Sr2NiPdS4 [C2/m], on the lattice of Sr2NiPdSe4 by DFT-HSE06 → calculated band gap 1.89 eV
Fe2Ni3Cu [P4/mmm], +0.75% biaxial strain in the (110) plane by DFT-r2SCAN → density of states within about 0.2 eV of the Fermi level 0.618 states/eV per atom, spin polarisation near the Fermi level -56.84 %, largest spin moment on one atom 2.874 μB
Ca₄As₂BrI [R3̄m] by DD-r²SCANH → calculated band gap 2.66 eV
RuFe₂ZnC [P4/mmm], pressurized to 15 GPa by DFT-PBEsol → net moment 0.68 μB per atom
BaSrCl₄ [P4/mmm] by DFT-HSE06 → calculated band gap 6.45 eV
V₄CrFe₃ [P4/mmm] by DFT-PBEsol → lattice constant a 2.851 Å, lattice constant c 11.31 Å, density 7.646 g/cm³, mean distance to the nearest neighbour 2.450 Å
FePtPd₂ [P3m1] by PBEsol+DMFT → largest lasting moment of a d shell in the paramagnet 2.758 μB, largest instantaneous moment of a d shell 2.931 μB
Cs₄K₂SbP [P6̄m2], -1% uniaxial strain parallel to [0001] by SCAN0 → calculated band gap 1.41 eV
CeZnIn [P6₃/mmc], (112̄0) biaxial strain, ε = +1.5% by DFT-r2SCAN (remark: doubtful: it relaxed to a cell whose proportions differ from the given one's by over 8%) → net moment 0.40 μB per atom
RhCuAl₄ [C2/m] by r²SCAN+rVV10 → energy of formation -0.43 eV per atom
In₃Al₃P₄As₂ [P3m1], (0001) biaxial strain, ε = +1% by MS0 → mean electron mass 0.12 electron masses
Cs2BaO2 [P-1] by MACE-MPA-0 (machine-learned potential) → bulk modulus 12 GPa
TiAu₂Zn [P4/mmm] by SevenNet-l3i5 (machine-learned potential) → bulk modulus 102 GPa
MgCoNi₃O₈ [R3̄m], (112̄0) biaxial strain, ε = +3% by PET-OMAD-S (machine-learned potential) → volume 10.5 Å³ per atom
Hf₄CP [I4₁md] by DFT-PBEsol → density of states within about 0.4 eV of the Fermi level 0.461 states/eV per atom
TiC [P6̄m2] by PBEsol+DMFT → largest lasting moment of a d shell in the paramagnet 0.028 μB, largest instantaneous moment of a d shell 1.508 μB, mass enhancement of the quasiparticles 1.056
Pd₆AuCu₂Sn₃ [Pmmm], (010) biaxial strain, ε = -0.75% by DFT-r2SCAN → lattice constant a 3.842 Å, lattice constant b 4.092 Å, lattice constant c 12.05 Å, density 11.56 g/cm³, mean distance to the nearest neighbour 2.751 Å, shortest distance from Cu to its first shell of neighbours 2.729 Å
B19 TiPt [Pmma], biaxially strained by +2% in the (100) plane, cell otherwise fixed by MEAM (force field) → energy relative to the unstrained cell 17.34 meV/atom, mean in-plane stress, positive in tension 8.301 GPa
γ-SeO₂ [Pmc2₁], sheared by +1.8% between the [001] and [100] axes by HSE06+D3(BJ) → calculated smallest direct gap 5.262 eV
Ba₂Ca₂Zn₂AsPBi₂ [Cm] by MACE-MPA-0+D3(BJ) (machine-learned potential) (remark: without LO-TO splitting) → top optical phonon 235 cm⁻¹
CaV₇O₁₂ [Im3̄] by DFT-r2SCAN (remark: doubtful: it includes the strain energy of another functional's geometry) → energy of formation -2.66 eV per atom
Pd₆Se [R3̄m], +2% uniaxial deformation along [11̄00], cell otherwise fixed by GFN1-xTB (tight binding) → energy relative to the unstrained cell 4.179 meV/atom, uniaxial stress, positive in tension 3.302 GPa
CdSc₂S₄ [R3̄m] by HLE16 → mean electron mass 1.14 electron masses
Heusler MnCo₂Si [Fm3̄m], (111) biaxial strain, ε = -2% by PBEsol+SOC → density of states within about 0.2 eV of the Fermi level 0.303 states/eV per atom, largest spin moment on one atom 2.907 μB, largest orbital moment on one atom, in size 0.026 μB [experimental value: unstrained MnCo2Si (Heusler, Fm-3m): ordered moment = 3.57 μB (for Mn)]
MgTiPd₄ [Cmmm] by DFT (LDA) → volume 14.6 Å³ per atom
Ti3N2O [C2/m] by DFT-r2SCAN → bulk modulus 265 GPa
C₈H₈N₂O₂ [C2/c], pressurized to 1.5 GPa by BLYP+D3(BJ) → calculated smallest direct gap 2.614 eV
Sr₂CaBi₂ [Cmc2₁] by DFT (LDA) (remark: doubtful: the gap is so narrow that the bands may be inverted) → mean electron mass 0.07 electron masses
Ga₃AlN₂As₂ [Pm] by DFT-HSE06 (remark: doubtful: it includes the strain energy of another functional's geometry) → energy of formation -0.38 eV per atom
Lu3PdNi2 [P4/mmm], -1% biaxial strain in the (100) plane by MACE-MPA-0 (machine-learned potential) → volume 18.7 Å³ per atom
C₁₈H₁₀Cl₂O₂Se₂ [P1̄], pressurized to 1 GPa by HSE06+D3 → volume 11.0 Å³ per atom
MnAl [Pm3̄m], parallel (FM) spin order by DFT (LDA) → net moment 0.86 μB per atom